Computed values

Formula  Case  Functional  Remark  Core-level Hf 4f7/2 binding-energy shift (relative to the substrate's own line) [eV]  Initial-state part of the Hf 4f7/2 shift (relative to the substrate's own line) [eV]  Final-state (screening) part of the Hf 4f7/2 shift (relative to the substrate's own line) [eV]
bare monoclinic HfO2(-111)  surface Hf atom (bonded to 5 O, and to O of the adsorbate; 1.1 Å below the adsorbate-free surface's top heavy atom) beside intact adsorbed CF3COOH, coverage 0.76 per nm²  r2SCAN ΔSCF on r2SCAN+rVV10 geometries  its lab check passed, but had no case like this; at best metastable, as a reacted form is lower; a bond of the surface opens; less sure for a transition metal in a compound  -0.04  -0.21  0.17